Calculated properties

[r²SCAN] Nb2TaSiGe5 (C2, #5), biaxially strained by +2.4% in the (001) plane: longest Nb–neighbour distance in the first coordination sphere = 2.963 angstrom, strain perpendicular to the (001) plane = -0.762 %
[r²SCAN] AgPbSBr (P4/nmm, #129) (remark: doubtful: it includes the strain energy of another functional's geometry): heat of formation = -0.30 eV/atom